Computed values

Compound, Symmetry, Theory, Voigt–Reuss–Hill shear modulus [GPa], Young's modulus (Voigt–Reuss–Hill average) [GPa], C11 [GPa], C12 [GPa], C13 [GPa], C33 [GPa]
Ir3Zn, P4/mmm, SevenNet-l3i5 (machine-learned potential), 66.36, 178.1, 368.0, 99.98, 163.8, 181.8